Computed values

## Fe3B2 (101) (P4/mbm), 5.0 Å film
PBEsol+DMFT results
largest persistent d-electron local moment in the paramagnet: 2.129 Bohr magnetons
highest instantaneous on-site magnetic moment of the d electrons: 2.517 Bohr magnetons

## B2 TiRu (110) (Pm-3m), 12.9 Å film
LDA results
remark: doubtful: it includes the strain energy of another functional's geometry
specific surface energy: 3.08 J m-2

## Te2O3F2 (P-1), sheet, 1 layer
optB88-vdW results
electron affinity χ: 3.81 eV

## Hf2WTiC4 (R3m), neutral vacancy on the carbon sublattice (V(C)) (next to 3 Hf and 3 Ti), 32-atom cell
HSE06 results
density of states within about 0.4 eV of the Fermi energy: 0.203 states/eV per atom

## YSc4 (I4/m)
WC results
density of states within about 0.2 eV of the Fermi energy: 1.933 states/eV per atom

## B3 BeTe, substitutional palladium on the beryllium site (Pd(Be)), 1 in 27
r2SCAN results
unit-cell parameter a: 5.674 Å
mean dopant–neighbour distance over the 4 closest atoms: 2.613 Å
atomic volume change ΔΩ/Ω0: 0.815 %

## MgMo4Ir5 (110) (P4/mmm), 7.8 Å film
r2SCAN results
work function Φ: 4.69 eV

## IrIn (010) (C2/m), 8.9 Å film
LDA results
calculated Eg: 0.00 eV

## Ca3Zn2Ge4 (010) (C2/m), 4.2 Å film
HSE06 results
calculated Eg: 0.00 eV

## CsIrS2 (P63/mmc), substitutional arsenic on the sulfur site (As(S)), 1 in 16
r2SCAN results
unit-cell parameter a: 3.775 Å
unit-cell parameter c: 14.63 Å
mean dopant–neighbour distance over the 3 closest atoms: 2.430 Å
atomic volume change ΔΩ/Ω0: 0.958 %

## Ta5Mo2 (0001) (R-3m), 19.5 Å film
TM results
density of states within about 0.2 eV of the Fermi energy: 1.103 states/eV per atom

## 2H-Ge, substitutional lead atom (Pb(Ge)), 1 in 48
PBEsol results
substitutional energy: 0.89 eV